DFT results

crystal  case  method  remark  result
amorphous HfO2 with 6.7 F per nm²  reaction HfCl4 → HfCl4* (between the inhibitors) at a full inhibitor layer of aniline (bound by aniline → aniline*; 3.3 per nm²), less one molecule per cell,, 1.19 nm² cell  r²SCAN+rVV10  not checked against measurements; a lower path may exist; one patch of a glass that a learned potential made; the slab has a lower form; the top may be a constrained point on the way into the layer  transition-state energy (relative to the separated reactants) -0.72 eV; activation barrier (from the adsorbed state) 0.66 eV
wurtzite CoO(0001) with 5.7 bridging OH per nm² (a model of cobalt's native oxide)  reaction HfCl4 → HfCl3* + Cl* at a full inhibitor layer of butylphosphonic acid (bound by BuPO3H2 → PC4H10O3* + H*; 2.8 per nm²), 1.40 nm² cell  optB88-vdW//r²SCAN+rVV10  not checked against measurements; a higher saddle may lie on the way; from a constrained structure, not a true saddle; this method nearly closes the oxide's gap  transition-state energy (relative to the separated reactants) -1.14 eV; activation barrier (from the adsorbed state) 0.51 eV; shift of the transition-state energy by the inhibitor (inhibited less uninhibited surface, each at its best site) 1.42 eV
pristine Cu(111)  reaction Mo(C6H6)2 → Mo(C6H6)* + C6H6*, 0.88 nm² cell  RPBE//r²SCAN+rVV10  r2SCAN+rVV10 missed its lab check on barriers; a lower path may exist; a structure isn't fully relaxed; crowded by its periodic images  transition-state energy (relative to the separated reactants) 3.02 eV
bare TiN(100)  reaction Ru(cymene)(chd) → Ru(chd)* + cymene* (Ru(cymene)(chd) = (1,3-cyclohexadiene)(p-cymene)ruthenium) at a full inhibitor layer of bis(dimethylamino)dimethylsilane (bound by SiMe2(NMe2)2 → SiC4H12N* + C2H6N*; 1.1 per nm²), less one molecule per cell,, 1.78 nm² cell  rev-vdW-DF2//r²SCAN+rVV10  not checked against measurements; from a constrained structure, not a true saddle  transition-state energy (relative to the separated reactants) 1.31 eV; activation barrier (from the adsorbed state) 2.44 eV
pristine W(110)  reaction Si2Cl6 → Si2Cl5* + Cl* at a full inhibitor layer of butanethiol (bound by BuSH → C4H9S* + ½ H2; 6.1 per nm²), less one molecule per cell,, 1.48 nm² cell  r²SCAN+rVV10  not checked against measurements; from a constrained structure, not a true saddle; the inhibitors move aside, over an unknown barrier; the reference layer relaxed to a lower form  transition-state energy (relative to the separated reactants) 1.59 eV; activation barrier (from the adsorbed state) 2.15 eV; shift of the transition-state energy by the inhibitor (inhibited less uninhibited surface, each at its best site) 2.30 eV
amorphous Si3N4 with 4.3 NH2 and 4.3 NH per 100 Å² of surface  reaction N-H* + Ru(EtCp)2 → N-Ru(EtCp)* + EtCpH (Ru(EtCp)2 = bis(ethylcyclopentadienyl)ruthenium) at a full inhibitor layer of pinacolborane (bound by HBpin + H* → BC6H12O2* + H2; 1.7 per nm²), less one molecule per cell,, 1.16 nm² cell  rev-vdW-DF2//r²SCAN+rVV10  not checked against measurements; its edge-sharing tetrahedra may be unusually reactive; one patch of a glass that a learned potential made; the slab has a lower form  transition-state energy (relative to the separated reactants) 1.31 eV; activation barrier (from the adsorbed state) 2.35 eV; shift of the transition-state energy by the inhibitor (inhibited less uninhibited surface, each at its best site) -0.32 eV; reaction energy (from the separated reactants to the adsorbed products) 0.98 eV; reaction energy (from the separated reactants to the separated products) 2.02 eV
pristine Ru(0001)  reaction Ru(tmm)(CO)3 → Ru(tmm)(CO)2* + CO* (Ru(tmm)(CO)3 = tricarbonyl(trimethylenemethane)ruthenium) at a full inhibitor layer of phenol (bound by phenol → C6H5O* + ½ H2; 2.5 per nm²), less one molecule per cell,, 1.57 nm² cell  rev-vdW-DF2//r²SCAN+rVV10  not checked against measurements  transition-state energy (relative to the separated reactants) -3.18 eV; activation barrier (from the adsorbed state) 0.26 eV; shift of the transition-state energy by the inhibitor (inhibited less uninhibited surface, each at its best site) 0.16 eV; reaction energy (from the separated reactants to the adsorbed products) -3.27 eV
pristine Co(0001)  reaction [C4H10O3P]* + HfCl4 → Cl* + [C4H10O3P]HfCl3* at a full inhibitor layer of butylphosphonic acid (bound by BuPO3H2 → PC4H10O3* + ½ H2; 5.4 per nm²), less one molecule per cell,, 1.47 nm² cell  optB88-vdW//r²SCAN+rVV10  not checked against measurements; the top may be a constrained point on the way into the layer  transition-state energy (relative to the separated reactants) 0.05 eV